Compound  Space group  System  Method  Longitudinal modulus, as AMSET was given it [GPa]
cubic Cd₄TeSe₃  P-43m, #215  -  strained cells' stresses (r²SCAN+rVV10)  69
monoclinic Ag₂In₂TeS₃  C2, #5  -  strained cells' stresses (r²SCAN+rVV10)  73
hexagonal K₃Se₂S  P-62m, #189  -  strained cells' stresses (r²SCAN)  32
chalcopyrite Ga2AsP  I-42d  -  strained cells' stresses (r²SCAN+rVV10)  153
tetragonal In₂AsP  P-4m2, #115  -  strained cells' stresses (r²SCAN+rVV10)  107
monoclinic CuGaSeS  Cc, #9  temperature: 300, bands: hse06, carriers: electrons, doping: 19  strained cells' stresses (r²SCAN)  125
orthorhombic Mg₂GaPN₄  Pmn2₁, #31  -  strained cells' stresses (r²SCAN)  291
trigonal MgZnSeS  P3m1, #156  -  strained cells' stresses (r²SCAN+rVV10)  94